Formula; Space group; Functional; Remark; Result
intermetallic PdPtZn₃Sn₂; #194; r2SCAN; metallic, and in good metals electrons carry most of the heat; "B/G 2.91; longitudinal elastic wave velocity (v_l) 4.15 km/s; transverse elastic wave velocity v_t 2.01 km/s; average speed of sound 2.26 km/s; Debye temperature θ_D 256 K; minimum lattice thermal conductivity 0.66 W/m-K"
intermetallic YbRu₂Al₁₀; #63; r2SCAN; -; "L* value 80; CIELAB a* -1; CIELAB b* 0.00; C*_ab 1"
Sc2Cr4Si3C3; C2/c; r2SCAN; -; D(E_F) 0.25 per eV per atom
Y₆As₅Te; #12; r2SCAN+rVV10; -; "ε_2^inter(3 eV) 9.8; ε_2^inter(5 eV) 9.3"
MgCuAu3; C2/c; r2SCAN; -; ρλ product along the least favorable axis 11.6 ×10⁻¹⁶ Ω m²
V4ZnGa3; Pmna; r2SCAN; -; "principal component of the electric field gradient at the zinc site -6.34 ×10²¹ V/m²; asymmetry parameter of the electric field gradient at Zn 0.42; Zn NQCC (absolute value) 18.7 MHz; frequency of the uppermost Zn NQR line 5.43 MHz"
ZrCu₂P₂ (zirconium copper phosphide); #63; r2SCAN; -; "mean Zr Bader volume 12.8 Å^3; mean Cu Bader volume 11.5 Å^3; mean P Bader volume 17.8 Å^3"
YFeRuB₂ (yttrium iron ruthenium boride); #119; r2SCAN with spin–orbit coupling; -; "anisotropy constant K 1.63 MJ/m³; magnetocrystalline energy 0.66 meV per magnetic atom; anisotropy field 11 T; dimensionless magnetic hardness (κ) 3.76; theoretical (BH)_max 29 kJ/m³; spin magnetization μ₀M 0.38 T"